Computed values

1. EuB2H8 (Pbcn, orthorhombic), (001) facet, top layer H, then H: r2SCAN mean in-plane tensile surface stress 0.3 N/m